Computed values

When Ag4Au2Bi (Cmcm, #63) is calculated with r2SCAN, the density is 12.45 g/cm³, the energy above competing phases is 53 meV/atom, the cohesive energy is 2.95 eV/atom and the states at Fermi level is 0.31 per eV per atom. When Ti2Sb2O7 (P21) is calculated with r2SCAN+U, the density is 5.22 g/cm³ and the energy above competing phases is 75 meV/atom. When Sb4As2Te3 (P-3m1, #164) is calculated with r2SCAN+rVV10, the density is 6.52 g/cm³, the energy above competing phases is 41 meV/atom, the cohesive energy is 2.79 eV/atom and the states at Fermi level is 0.03 per eV per atom. We ran r2SCAN+U on Na2AgCu3O6 (C2/m) and found that its density is 5.26 g/cm³, its energy above competing phases is 40 meV/atom and its states at Fermi level is 0.06 per eV per atom. When Ti2Nb (P-3m1) is calculated with r2SCAN+rVV10, the density is 6.00 g/cm³, the energy above competing phases is 70 meV/atom, the cohesive energy is 5.47 eV/atom and the states at Fermi level is 1.51 per eV per atom. We ran r2SCAN on Ba3SnSe4Cl2 (Cmc2_1, #36) and found that its density is 4.29 g/cm³ and its cohesive energy is 4.21 eV/atom. We ran vdW-DF3-opt2 on GaSe (P-6m2) and found that its density is 4.99 g/cm³ and its energy above competing phases is -67 meV/atom. In the lab, GaSe (phase not stated) shows a density of 5.03 g/cm³ (298 K). We ran r2SCAN+rVV10 on Y(O2)F (P-6m2, #187) and found that its density is 4.10 g/cm³, its energy above competing phases is 469 meV/atom and its cohesive energy is 5.45 eV/atom. When CaLuHf2N4 (Imma, #74) is calculated with r2SCAN, the density is 10.39 g/cm³, the energy above competing phases is -1 meV/atom, the cohesive energy is 6.71 eV/atom and the states at Fermi level is 0.14 per eV per atom. When YAu2 (I4/mmm, #139) is calculated with r2SCAN, the density is 12.81 g/cm³, the energy above competing phases is -68 meV/atom, the cohesive energy is 4.57 eV/atom and the states at Fermi level is 0.35 per eV per atom. We ran r2SCAN+rVV10 on (NO)F·3HF (R3, #146) and found that its density is 1.57 g/cm³, its energy above competing phases is 18 meV/atom and its cohesive energy is 3.30 eV/atom. We ran HSE06 on Ba8SrO9 (I4/mmm, #139) and found that its density is 5.92 g/cm³ and its energy above competing phases is 9 meV/atom. When ruthenium oxide (I4/m, #87) is calculated with r2SCAN+rVV10, the density is 5.67 g/cm³, the energy above competing phases is 168 meV/atom, the cohesive energy is 5.20 eV/atom and the states at Fermi level is 0.44 per eV per atom. Experimentally, RuO2 (P42/mnm) has a density of 7 g/cm³ and a cohesive energy of 5.02 eV per atom (heats of formation). We ran r2SCAN+rVV10 on CaPr3Te4 (Pm-3m, #221) and found that its density is 6.24 g/cm³, its energy above competing phases is 19 meV/atom and its states at Fermi level is 0.48 per eV per atom. When CsKI2 (Fd-3m) is calculated with r2SCAN+rVV10, the density is 3.58 g/cm³, the energy above competing phases is 28 meV/atom and the cohesive energy is 2.87 eV/atom. We ran r2SCAN+rVV10 on MgAl2SiP4 (I-4, #82) and found that its density is 2.32 g/cm³, its energy above competing phases is 37 meV/atom and its cohesive energy is 4.12 eV/atom. When ZnAu2O2 (I4/mmm, #139) is calculated with r2SCAN, the density is 8.00 g/cm³ and the cohesive energy is 3.32 eV/atom. When Cd8SbAsP2I4 (P-4) is calculated with r2SCAN+rVV10, the density is 5.18 g/cm³, the energy above competing phases is 28 meV/atom and the cohesive energy is 2.16 eV/atom. When B2 TiFe is calculated with r2SCAN, the density is 6.77 g/cm³ and the states at Fermi level is 0.18 per eV per atom. In experiments on it, the density is 6.5 g/cm³ (298 K, as-cast). When Sc2Ta2C3N (R-3m, #166) is calculated with r2SCAN, the density is 9.09 g/cm³, the energy above competing phases is 22 meV/atom, the cohesive energy is 7.60 eV/atom and the states at Fermi level is 0.20 per eV per atom. When NbCu3 (P4/nmm, #129) is calculated with r2SCAN, the density is 8.94 g/cm³, the energy above competing phases is 50 meV/atom, the cohesive energy is 4.49 eV/atom and the states at Fermi level is 0.45 per eV per atom. We ran r2SCAN on Hf2Co2SnSb (I-42d, #122) and found that its density is 10.67 g/cm³, its energy above competing phases is 36 meV/atom, its cohesive energy is 5.17 eV/atom and its states at Fermi level is 1.02 per eV per atom. We ran r2SCAN+U on nickel diphosphate (Fdd2, #43) and found that its density is 4.11 g/cm³ and its energy above competing phases is 26 meV/atom. In experiments on Ni2P2O7 (β, C2/m), the density is 4.1698 g/cm³ (single crystal, 853 K, X-ray density, high-temperature Weissenberg X-ray). When ZnGa5P6 (Cm) is calculated with PBEsol, the density is 4.16 g/cm³, the energy above competing phases is 46 meV/atom and the states at Fermi level is 0.24 per eV per atom. When La3BiO7 (Cmcm, #63) is calculated with r2SCAN, the density is 6.96 g/cm³, the energy above competing phases is -62 meV/atom and the cohesive energy is 6.02 eV/atom. When Cs4NiO4 (I-4) is calculated with r2SCAN+U, the density is 4.93 g/cm³ and the energy above competing phases is 69 meV/atom. We ran r2SCAN on BeB2S4 (I-4) and found that its density is 2.66 g/cm³ and its cohesive energy is 4.67 eV/atom. When YVB4 (P6/mmm, #191) is calculated with r2SCAN, the density is 5.25 g/cm³, the energy above competing phases is 58 meV/atom, the cohesive energy is 6.30 eV/atom and the states at Fermi level is 0.21 per eV per atom. We ran r2SCAN on MgAuAl (P4/nmm) and found that its density is 7.47 g/cm³, its energy above competing phases is 79 meV/atom, its cohesive energy is 3.34 eV/atom and its states at Fermi level is 0.40 per eV per atom. We ran r2SCAN on SrRh2Si2 (I4/mmm, #139) and found that its density is 6.47 g/cm³, its energy above competing phases is -108 meV/atom, its cohesive energy is 5.37 eV/atom and its states at Fermi level is 0.27 per eV per atom. We ran r2SCAN on In3Se2S2 (C2/m, #12) and found that its density is 5.60 g/cm³, its energy above competing phases is 54 meV/atom, its cohesive energy is 3.27 eV/atom and its states at Fermi level is 0.17 per eV per atom. When In2Se3 (Cm) is calculated with optB86b-vdW, the density is 5.91 g/cm³ and the energy above competing phases is -21 meV/atom. Measurements on In2Se3 (hexagonal) find a density of 5.8 g/cm³ (298 K).